Calculations on In₆S₂Se₂Te₅ [C2/m] with r2SCAN yield an electronic DOS in a window of about ±0.4 eV centered on the Fermi energy of 0.208 states/eV per atom.